HSE06 predicts that Ag1 Cs1 S3 [C2/c, monoclinic] (+2% equibiaxial strain in (001)) has a maximum first-shell bond length around silver of 2.369 Å and a strain perpendicular to the (001) plane of -1.478 %. r2SCAN+D3(BJ) predicts that C₂H₆N₄O₂ [P2₁/c, monoclinic] (remark: doubtful) has an electron band mass of 1.77 m_e. PBEsol gives As4 Mg2 Si1 Sn1 [I4̄, tetragonal] (-1% equibiaxial strain in (100)) an atomic volume of 25.2 Å3/atom. SCAN gives Mg2 O4 Si1 [P3̄m1, trigonal] a computed minimum direct band gap of 5.615 eV. Experiment gives Mg2 O4 Si1 (forsterite, olivine, Pnma) a band gap of 8.8 eV (approximate). HSE06 predicts that Al1 Ga2 N3 Sn6 [C2/m, monoclinic] has an atomic volume of 18.9 Å3/atom. r2SCAN predicts that Ce2 Ge1 Ir1 [P2₁/m, monoclinic] has a net spin moment of 0.27 μB/atom. WC predicts that Co4 Ga3 Mo1 [I4/mmm, tetragonal] has a computed band gap E_g of 0.00 eV. M08-HX predicts that B1 Te1 [Fmm2, orthorhombic] (sheared by +1.12% between the [010] and [100] axes) (remark: doubtful: the k-points may have missed a band edge, or a crossing of bands) has a computed band gap E_g of 3.82 eV. r2SCAN predicts that Ag2 Mn3 Rh1 [Pm, monoclinic] has an atomic volume of 15.6 Å3/atom. r2SCAN gives Cu2 Si2 U1 [I4/mmm, tetragonal] an E_f of -0.43 eV/atom. r2SCAN predicts that Co1 Hf6 Se2 [P6̄2m, hexagonal] (+1.6% axial strain in the [11̄00] direction) has a lattice constant a of 7.520 Å, a unit-cell parameter c of 3.475 Å, a density of 12.69 g/cc, an average nearest-neighbor distance of 2.699 Å, a minimum first-shell distance around Co of 2.513 Å and a maximum first-shell bond length around cobalt of 2.527 Å. r2SCAN+D3(BJ) gives Pd1 Pt3 Se8 [R3̄m, rhombohedral] a computed band gap E_g of 0.00 eV.